r2SCAN meta-GGA run on RbPm2F7 (Cmmm, #65) finished: electron band mass = 0.60 m_0